Computed values

the gas-phase reaction InMe2(tBu) → InHMe2 + Me2C=CH2 was studied in transition-state theory on PBE0-D3(BJ) (remark: not checked against measurements), where its log10 of the high-pressure-limit rate constant in s⁻¹ at 200 °C equals -4.8, its log10 of the high-pressure-limit rate constant in s⁻¹ at 300 °C equals -1.8 and its log10 of the high-pressure-limit rate constant in s⁻¹ at 400 °C equals 0.3.

An oxygen–zirconium divacancy (V_O–V_Zr) in ordered Hf₀.₅Zr₀.₅O₂ (space group Pc) (alloy with ordered site occupancies, energetically preferred defect structure taken separately for each charge) was studied in DFT-HSE06 (remark: the supercell may bias an open shell's anisotropy; not checked against measurements), where its dΔE_f/dε for (001) in-plane biaxial strain (positive in tension), q = -3, εF = 0 at the VBM equals -48 meV/% and its dE_f/dε (uniaxial stress ∥ [100], tensile ε > 0, q = -3, EF = E_VBM) equals 49 meV/%.

cyclo[CH(O)CHCH₂CH₂CHCH]_ad + O_ad → cyclo[CH(O)CHCH₂CHCHCH]_ad + OH_ad on the (111) surface of Ir was studied in harmonic transition-state theory on RPBE//rev-vdW-DF2 (remark: a lower path, on which other bonds change too, may exist), where its log10 of the forward rate coefficient in s⁻¹ per surface site at 200 °C, for unit coverages of the reactants equals 1.6, its log10 of the forward rate coefficient in s⁻¹ per surface site at 300 °C, for unit coverages of the reactants equals 3.6, its log10 of the forward rate coefficient in s⁻¹ per surface site at 400 °C, for unit coverages of the reactants equals 5.1 and its log10 of the backward rate constant in site⁻¹ s⁻¹ at 300 °C and unit coverages equals 0.3.

A C atom (in C4H4S; bonded to H and 2 C, and to Co of the surface; C-C 1.41 to 1.45 Å, C-surface Co 2.06 Å) of reacted thiophene (rearranged) on clean (0001) surface of cobalt (surface coverage 1.19 nm⁻²) was studied in RPBE ΔSCF on r2SCAN+rVV10 geometries (remark: its lab check passed, but had no case like this; other products may be lower), where its C 1s core-level binding energy (CLBE, Fermi-level reference, aligned to one measured peak) equals 284.10 eV.

MoOCl4 adsorbed on methylated a-SiO₂ slab modeling SiOCH, bearing 2.8 Si-CH₃ groups and 1.4 OH groups per nm² (1.45 nm² periodic slab model) was studied in transition-state theory on r2SCAN+rVV10 (remark: not checked against measurements; one patch of a glass that a learned potential made; the slab may have a lower form), where its activation energy for molecular desorption from the Arrhenius equation at 250 °C equals 0.69 eV, its log10 A (s⁻¹), molecular desorption, 250 °C equals 17.4, its lg(k_des/s⁻¹), molecular desorption, T = 150 °C equals 9.2, its lg(k_des/s⁻¹), molecular desorption, T = 250 °C equals 10.8, its lg(k_des/s⁻¹), molecular desorption, T = 350 °C equals 11.9 and its lg(k_des/s⁻¹), molecular desorption, T = 450 °C equals 12.6.

An O atom (bonded to 1 In, 1 Ga and 1 Zn; 3.16 Å from the defect) at an O vacancy (charge +2; the missing O was bonded to 2 Ga and 2 Zn; nearest metals Ga at 2.1 Å, Zn at 2.2 Å, Zn at 2.3 Å, Ga at 2.3 Å and In at 3.4 Å) in a-InGaZnO₄ obtained at a quenching rate of 3 K ps⁻¹ was studied in DFT-r2SCAN (remark: not checked against measurements; a learned potential made the glass; without the cell's charged background, about 0.2 eV higher per unit of positive charge; with the core hole its sign may differ), where its O 1s binding energy shift in the initial-state approximation, relative to the O mean in the pristine film equals 0.07 eV and its initial-state oxygen 1s core-electron binding energy minus that of the same atom without the defect equals 0.33 eV.

Within harmonic transition-state theory on rev-vdW-DF2, the surface reaction MoHO₂I_ads → MoO₂I_ads + H_ads on single-crystal Mo(110) (remark: this method missed its lab check on barriers) is found to have a log10(k1/s⁻¹), forward step, T = 200 °C of 9.3, a log10(k1/s⁻¹), forward step, T = 300 °C of 10.0 and a log10(k1/s⁻¹), forward step, T = 400 °C of 10.5.

LaAlO₃ in its perovskite form (C2/m film in (111) orientation, strained -2% along both in-plane directions) was studied in DFT (LDA) (remark: not checked against measurements), where its strain energy referenced to the fully relaxed, stress-free cell equals 62.3 meV per formula unit and its average in-plane stress (tensile positive) equals -10.1 GPa.

The reaction B-C + H2 → B-H + H-C of one molecule with one B-C bond in amorphous SiBCN with 8% H (modelled as Si28B24N54C8H10) (at one 1.57 Å bond picked as typical, with the attacked B bonded to 2 N and 1 C, and the leaving C to 2 B and 2 Si at angles of 108°, 113° and 114° to the bond) was studied in transition-state theory on r2SCAN+rVV10 (remark: not checked against measurements; the glass is a bond-switching model; other bonds change too; no tunnelling or back reaction), where its log10(A/s⁻¹) at 25 °C (ZPE term included in A) equals 12.7, its log10(A/s⁻¹) at 400 °C (ZPE term included in A) equals 12.7 and its log10(A/s⁻¹) at 900 °C (ZPE term included in A) equals 12.6.

Within harmonic transition-state theory on r2SCAN+rVV10//rev-vdW-DF2, the decomposition of adsorbed Al(acac)(N(CH₃)₂)2 to adsorbed Al(N(CH₃)₂)2 and adsorbed acetylacetonate on the Al/Co-terminated (110) surface of CoAl (acac: acetylacetonate) (remark: the same calculation in rev-vdW-DF2 missed its lab check on barriers; the slab's lower magnetic state isn't used) is found to have a log10(k1/s⁻¹), forward step, T = 200 °C of 6.1, a log10(k1/s⁻¹), forward step, T = 300 °C of 7.5, a log10(k1/s⁻¹), forward step, T = 400 °C of 8.6, a log10 of the backward rate constant in site⁻¹ s⁻¹ at 300 °C and unit coverages of 10.9 and a log10 of the reaction probability per incident gas molecule at 300 °C of 0.0.

the gas-phase reaction SiCl3(CH2CH2CH3) + cyclo[OSiH2OSiH2OSiH2OSiH2] → SiCl2(CH2CH2CH3)(OSiH2OSiH2OSiH2OSiH2Cl) (second reactant: a molecular model of a siloxane ring of four Si; surface modeled: silica) was studied in transition-state theory with Eckart tunneling on PBE0-D3(BJ)//ωB97X-D3(BJ) (remark: not checked against measurements; part of the path wasn't followed, so the barrier may be higher), where its log10 of the high-pressure-limit rate constant (cm³ molecule⁻¹ s⁻¹) at 100 °C equals -31.9, its log10 of the high-pressure-limit rate constant (cm³ molecule⁻¹ s⁻¹) at 200 °C equals -28.7, its log10 of the high-pressure-limit rate constant (cm³ molecule⁻¹ s⁻¹) at 300 °C equals -26.5 and its log10 of the high-pressure-limit rate constant (cm³ molecule⁻¹ s⁻¹) at 400 °C equals -25.0.

Within optB86b-vdW on r2SCAN geometries, the Al interstitial (Alᵢ) in molybdenum monocarbide (MoC) (space group P6̄m2) (remark: not checked against measurements) is found to have a solution energy of Al relative to bulk Al of 5.54 eV.

Within LAK on r2SCAN geometries, a Ga atom (neighbours O at 1.82, 1.87, 1.87 and 1.89 Å; nearest metal Ga at 2.82 Å; 2.04 Å from the defect) at an O vacancy (charge +1; the missing O was bonded to 3 Ga; nearest metals Ga at 1.9 Å, Ga at 2.0 Å, Ga at 2.2 Å, Ga at 3.1 Å and Ga at 3.3 Å) in amorphous Ga₂O₃ (a-Ga₂O₃) (remark: a learned potential made the glass; this form is never the stable one in HSE06) is found to have a s-like net spin within the atom's PAW radius of 0.006 electrons, a p contribution to the atom's net spin in its projector augmented-wave (PAW) sphere of 0.004 electrons and a d-projected spin population within the atomic PAW sphere of 0.006 electrons.

Within ωB97M-V/C-PCM//B3LYP-D4, the cleavage of the Si–Ge bond by aqueous OH⁻ in the SiH(GeH₃)(SiH₃)-GeH₃ cluster model of SiGe (reactants plus 3 explicit H2O, etchant conc. 1 M, direct non-adduct route) (remark: this method missed its lab check) is found to have a ΔG of the reactant complex vs. separated reactants (25 °C) of 38.0 kJ mol⁻¹, a Gibbs free energy ΔG of transition state 1 (where Si–O forms, Si–Ge breaks and H is transferred) relative to the reactants at infinite separation at 25 °C of 64.5 kJ mol⁻¹, a relative Gibbs energy ΔG of the intermediate (bond cleaved, incoming group bound to the central atom, 25 °C, separated reactants as zero) of 16.8 kJ mol⁻¹, a ΔG of TS2 vs. separated reactants (H transfer, 25 °C) of 23.3 kJ mol⁻¹ and a Gibbs free energy of the product complex relative to the separated reactants at 25 °C of -44.3 kJ mol⁻¹.

Within optB88-vdW//r2SCAN+rVV10, the reaction Ru(EtCp)2 → Ru(EtCp)* + EtCp* (Ru(EtCp)2 = bis(ethylcyclopentadienyl)ruthenium) at a full inhibitor layer of 1-octanethiol (bound by OctSH → C8H17S* + ½ H2; 6.1 per nm²), less one molecule per cell, on bare copper(111) (1.48 nm² periodic slab model) (remark: not checked against measurements; from a constrained structure, not a true saddle; the inhibitors move aside, over an unknown barrier) is found to have an energy of the transition state with respect to the separated reactants of 5.45 eV, an activation energy from the adsorbed state of 6.33 eV and a shift of the transition-state energy by the inhibitor, inhibited less uninhibited surface, each at its best site of 5.68 eV.

Within harmonic transition-state theory on rev-vdW-DF2, Cu(CH₃N(CH₃)CH₂CH(CH₂)O)* → Cu* + CH₃N(CH₃)CH₂CH(CH₂)O* on θ-CuAl₂(001) (Al termination) (remark: this method missed its lab check on barriers; the surface itself rearranges) is found to have a log10 of the backward rate constant in site⁻¹ s⁻¹ at 300 °C and unit coverages of 7.2.